r²SCAN shifted to the HSE06 gap run on Na6OSe2 in #164 finished: calculated onset above band gap = 0.05 eV, onset of direct absorption at 10 per μm = 3.62 eV, direct absorption at 589 nm = 0.00 per μm, efficiency of an ideal solar cell 0.5 μm thick by direct absorption = 10.7 %
r²SCAN shifted to the HSE06 gap run on SrYCuS3 in Cmcm finished: calculated onset above band gap = 0.67 eV, onset of direct absorption at 10 per μm = 3.98 eV, direct absorption at 589 nm = 0.00 per μm, efficiency of an ideal solar cell 0.5 μm thick by direct absorption = 4.8 %
r²SCAN shifted to the HSE06 gap run on RhCu2TeO6 in #2 finished: calculated onset above band gap = 0.00 eV, onset of direct absorption at 10 per μm = 1.59 eV, direct absorption at 589 nm = 11 per μm, efficiency of an ideal solar cell 0.5 μm thick by direct absorption = 32.0 %
r²SCAN+rVV10 shifted to the HSE06 gap run on HoDyTl2Se4 in #10 (remark: 4f levels left out) finished: calculated onset above band gap = 1.24 eV, onset of direct absorption at 10 per μm = 3.45 eV, direct absorption at 589 nm = 0.00 per μm, efficiency of an ideal solar cell 0.5 μm thick by direct absorption = 3.2 %
r²SCAN+rVV10 shifted to the HSE06 gap run on Ba3Sb2 (tribarium diantimonide) in #164 finished: calculated onset above band gap = 0.51 eV, onset of direct absorption at 10 per μm = 1.61 eV, direct absorption at 589 nm = 14 per μm, efficiency of an ideal solar cell 0.5 μm thick by direct absorption = 13.7 %
r²SCAN shifted to the HSE06 gap run on Cu3YBa2O6F in #47 finished: calculated onset above band gap = 0.44 eV, onset of direct absorption at 10 per μm = 3.12 eV, direct absorption at 589 nm = 0.00 per μm, efficiency of an ideal solar cell 0.5 μm thick by direct absorption = 5.1 %
r²SCAN+U+rVV10 shifted to the HSE06 gap run on VAgKBr6 in #5 finished: calculated onset above band gap = 0.17 eV, onset of direct absorption at 10 per μm = 1.74 eV, efficiency of an ideal solar cell 0.5 μm thick by direct absorption = 26.8 %
r²SCAN+rVV10 shifted to the HSE06 gap run on InBiSe3 in #160 finished: calculated onset above band gap = 0.24 eV, onset of direct absorption at 10 per μm = 2.14 eV, direct absorption at 589 nm = 7.3 per μm, efficiency of an ideal solar cell 0.5 μm thick by direct absorption = 26.1 %
r²SCAN+rVV10 shifted to the HSE06 gap run on LaTe2 (lanthanum ditelluride) in #71 finished: calculated onset above band gap = 0.56 eV, onset of direct absorption at 10 per μm = 1.93 eV, direct absorption at 589 nm = 10 per μm, efficiency of an ideal solar cell 0.5 μm thick by direct absorption = 7.9 %
r²SCAN shifted to the HSE06 gap run on Ag5(PO4)Se in P4/nmm finished: calculated onset above band gap = 0.37 eV, onset of direct absorption at 10 per μm = 2.77 eV, direct absorption at 589 nm = 4.1 per μm, efficiency of an ideal solar cell 0.5 μm thick by direct absorption = 20.5 %
r²SCAN+rVV10 shifted to the HSE06 gap run on ThPdBaSe3 in #63 finished: calculated onset above band gap = 0.47 eV, onset of direct absorption at 10 per μm = 2.65 eV, direct absorption at 589 nm = 3.7 per μm, efficiency of an ideal solar cell 0.5 μm thick by direct absorption = 19.9 %
r²SCAN shifted to the HSE06 gap run on AuYOTe in #129 finished: calculated onset above band gap = 0.13 eV, onset of direct absorption at 10 per μm = 1.94 eV, direct absorption at 589 nm = 11 per μm, efficiency of an ideal solar cell 0.5 μm thick by direct absorption = 28.4 %
r²SCAN shifted to the HSE06 gap run on La2CrN4 in Pnma finished: calculated onset above band gap = 0.16 eV, onset of direct absorption at 10 per μm = 2.98 eV, direct absorption at 589 nm = 0.00 per μm, efficiency of an ideal solar cell 0.5 μm thick by direct absorption = 10.3 %
r²SCAN shifted to the HSE06 gap run on AuPdF6 in #2 finished: calculated onset above band gap = 0.52 eV, onset of direct absorption at 10 per μm = 2.35 eV, direct absorption at 589 nm = 0.00 per μm, efficiency of an ideal solar cell 0.5 μm thick by direct absorption = 13.0 %
r²SCAN shifted to the HSE06 gap run on CuLaO3 in #127 finished: calculated onset above band gap = 0.60 eV, onset of direct absorption at 10 per μm = 2.28 eV, direct absorption at 589 nm = 0.00 per μm, efficiency of an ideal solar cell 0.5 μm thick by direct absorption = 11.7 %
r²SCAN+rVV10 shifted to the HSE06 gap run on AsSeCl in P3m1 finished: calculated onset above band gap = 0.13 eV, onset of direct absorption at 10 per μm = 2.32 eV, direct absorption at 589 nm = 3.4 per μm, efficiency of an ideal solar cell 0.5 μm thick by direct absorption = 24.2 %
r²SCAN+U+rVV10 shifted to the HSE06 gap run on VRhRbCl6 in #149 finished: calculated onset above band gap = 0.03 eV, onset of direct absorption at 10 per μm = 2.05 eV, direct absorption at 589 nm = 17 per μm, efficiency of an ideal solar cell 0.5 μm thick by direct absorption = 9.9 %
r²SCAN shifted to the HSE06 gap run on LiBeSb in P63mc finished: calculated onset above band gap = 0.56 eV, onset of direct absorption at 10 per μm = 2.84 eV, direct absorption at 589 nm = 3.4 per μm, efficiency of an ideal solar cell 0.5 μm thick by direct absorption = 16.5 %
r²SCAN shifted to the HSE06 gap run on La2CrVS6 in P21/c finished: calculated onset above band gap = 0.22 eV, onset of direct absorption at 10 per μm = 2.56 eV, direct absorption at 589 nm = 5.7 per μm, efficiency of an ideal solar cell 0.5 μm thick by direct absorption = 21.5 %
r²SCAN shifted to the HSE06 gap with spin–orbit coupling run on BiSnCs in #186 finished: calculated onset above band gap = 0.10 eV, onset of direct absorption at 10 per μm = 1.20 eV, direct absorption at 589 nm = 39 per μm, efficiency of an ideal solar cell 0.5 μm thick by direct absorption = 0.6 %
r²SCAN+U shifted to the HSE06 gap run on SnNiCdO4 in #74 finished: calculated onset above band gap = 1.21 eV, onset of direct absorption at 10 per μm = 3.95 eV, direct absorption at 589 nm = 0.00 per μm, efficiency of an ideal solar cell 0.5 μm thick by direct absorption = 3.3 %
r²SCAN shifted to the HSE06 gap run on Pu2CuBa3O9 in #12 finished: calculated onset above band gap = 0.21 eV, onset of direct absorption at 10 per μm = 3.38 eV, direct absorption at 589 nm = 0.00 per μm, efficiency of an ideal solar cell 0.5 μm thick by direct absorption = 5.3 %
r²SCAN+U shifted to the HSE06 gap run on NiBa3Sb2O9 in #164 finished: calculated onset above band gap = 0.56 eV, onset of direct absorption at 10 per μm = 4.25 eV, direct absorption at 589 nm = 0.00 per μm, efficiency of an ideal solar cell 0.5 μm thick by direct absorption = 10.5 %
r²SCAN+U+rVV10 shifted to the HSE06 gap run on MnTlH2Cl8 in #12 finished: calculated onset above band gap = 0.41 eV, onset of direct absorption at 10 per μm = 3.02 eV, direct absorption at 589 nm = 0.00 per μm, efficiency of an ideal solar cell 0.5 μm thick by direct absorption = 10.0 %
r²SCAN shifted to the HSE06 gap run on WScN3 in #161 finished: calculated onset above band gap = 0.06 eV, onset of direct absorption at 10 per μm = 2.68 eV, direct absorption at 589 nm = 0.00 per μm, efficiency of an ideal solar cell 0.5 μm thick by direct absorption = 11.8 %
r²SCAN+rVV10 shifted to the HSE06 gap run on C19H14F3N3 in #2 finished: calculated onset above band gap = 0.05 eV, onset of direct absorption at 10 per μm = 2.91 eV, direct absorption at 589 nm = 0.00 per μm, efficiency of an ideal solar cell 0.5 μm thick by direct absorption = 5.6 %
r²SCAN+rVV10 shifted to the HSE06 gap run on Rb3CePu2Se6 in C2/m finished: calculated onset above band gap = 0.27 eV, onset of direct absorption at 10 per μm = 3.62 eV, direct absorption at 589 nm = 0.00 per μm, efficiency of an ideal solar cell 0.5 μm thick by direct absorption = 7.7 %
r²SCAN+rVV10 shifted to the HSE06 gap run on SnAu2CaSe4 in #23 finished: calculated onset above band gap = 0.79 eV, onset of direct absorption at 10 per μm = 2.79 eV, direct absorption at 589 nm = 0.11 per μm, efficiency of an ideal solar cell 0.5 μm thick by direct absorption = 9.7 %
r²SCAN+rVV10 shifted to the HSE06 gap run on NdRbTeSe in #160 (remark: 4f levels left out) finished: calculated onset above band gap = 0.72 eV, onset of direct absorption at 10 per μm = 2.92 eV, direct absorption at 589 nm = 0.00 per μm, efficiency of an ideal solar cell 0.5 μm thick by direct absorption = 5.2 %
r²SCAN+rVV10 shifted to the HSE06 gap run on AgPmBaTe3 in #63 (remark: 4f levels left out) finished: calculated onset above band gap = 0.40 eV, onset of direct absorption at 10 per μm = 2.87 eV, direct absorption at 589 nm = 2.0 per μm, efficiency of an ideal solar cell 0.5 μm thick by direct absorption = 18.7 %
r²SCAN+rVV10 shifted to the HSE06 gap run on TiBa2Se4 in #62 finished: calculated onset above band gap = 0.24 eV, onset of direct absorption at 10 per μm = 2.79 eV, direct absorption at 589 nm = 0.00 per μm, efficiency of an ideal solar cell 0.5 μm thick by direct absorption = 9.9 %
r²SCAN+rVV10 shifted to the HSE06 gap run on TaRb2CsPo4 in #121 finished: calculated onset above band gap = 0.05 eV, onset of direct absorption at 10 per μm = 2.24 eV, direct absorption at 589 nm = 7.7 per μm, efficiency of an ideal solar cell 0.5 μm thick by direct absorption = 27.1 %